First-principles data

Co3 Ni3 Ru2 Ta2 Ti2 (P1)
functional: DFT (PBEsol)
formation energy: -0.3 eV per atom